Computed values

isolated neutral Cr–In diatomic system, lowest electronic state found, relative to the separate atoms by scalar-relativistic MP2 (remark: not checked against measurements) → interatomic potential energy U(r) at r = 2.6 Å -0.714 eV
an isolated pair of neutral Mo and I atoms, lowest electronic state found, relative to the separate atoms by scalar-relativistic ωB97M-V (remark: not checked against measurements) → interatomic potential energy U(r) at r = 2.4 Å -2.465 eV
isolated neutral B–Mn diatomic system, lowest electronic state found, relative to the separate atoms by scalar-relativistic r2SCAN (remark: not checked against measurements) → interatomic potential energy U(r) at r = 0.35 Å 749.8 eV, interatomic potential energy U(r) at r = 0.4 Å 536.1 eV, interatomic potential energy U(r) at r = 0.45 Å 394.9 eV, interatomic potential energy U(r) at r = 0.5 Å 294.9 eV, interatomic potential energy U(r) at r = 0.6 Å 163.9 eV, interatomic potential energy U(r) at r = 0.7 Å 90.53 eV
isolated neutral Br–Zr diatomic system, lowest electronic state found, relative to the separate atoms by scalar-relativistic ωB97M-V (remark: not checked against measurements) → interatomic potential energy U(r) at r = 2.2 Å -3.512 eV